DFT results

The band of the Ge-H stretch of GeH bonded to three Ge (2 modes per cell) at the reacting site after the step SiH2Cl2(g) → SiHCl2* + H* (at two bonded surface atoms (bare Ge and bare Ge)) on otherwise H-passivated (110) surface of Ge (1.4 nm² cell) was studied in rev-vdW-DF2 (remark: the product may have lower forms), where its harmonic wavenumber (intensity-weighted mean) equals 1971 cm-1.